With mBEEF, we obtain for Sn₂Mn (I4/mcm, tetragonal) a density of states within about 0.4 eV of the Fermi energy of 0.633 states/eV per atom, a degree of spin polarisation around E_F of -39.32 % and a largest atomic spin magnetic moment of 3.690 Bohr magnetons. Experimentally, it has an ordered moment of 2.33 μB (for Mn). With HSE, we obtain for the La_Pd⁰ defect (site 2 of 3) in InZn₃Pd₄La₂ (P-4m2, tetragonal) (supercell size: 30 atoms) a density of states within about 0.4 eV of the Fermi energy of 0.538 states/eV per atom. Calculations on Ga₅PtRh₄ (P4/mmm, tetragonal) with SOGGA yield a density of states within about 0.4 eV of the Fermi energy of 0.347 states/eV per atom. With r²SCAN, we obtain for NbHf₆C₇ (R-3m, rhombohedral) a density of states within about 0.4 eV of the Fermi energy of 0.178 states/eV per atom.